[BEEF-vdW] Ta6V7 (space group R-3m): formation enthalpy = -0.08 eV per atom
[r²SCAN] RuSeTe (space group P213, No. 198): formation enthalpy = -0.45 eV per atom
[r2SCAN+U] MgNi4O8 (space group Imm2): formation enthalpy = -1.16 eV per atom
[r²SCAN] cubic Lu2O3: formation enthalpy = -3.86 eV per atom; vs experiment: formation enthalpy = -1880 kJ/mol
[r²SCAN] B4CrV (space group P6/mmm, No. 191): formation enthalpy = -0.56 eV per atom
[r2SCAN+D4] Sb3Te4 (space group R-3m, No. 166): formation enthalpy = -0.05 eV per atom
[r²SCAN] pyrochlore Hf2Lu2O7 (space group Fd-3m, No. 227): formation enthalpy = -3.76 eV per atom
[LDA] GeV5 (space group Cmmm, No. 65): formation enthalpy = -0.20 eV per atom